Calculated properties

amorphous InGaZnO4, Zn atom (bonded to 4 O at 1.85 to 2.17 Å), defect-free, quenched sample 7 by LAK on r²SCAN geometries (remark: such values missed their lab check; a learned potential made the glass; the sign means little, as η is near 1) -> quadrupole coupling C_Q of ⁶⁷Zn -35.8 MHz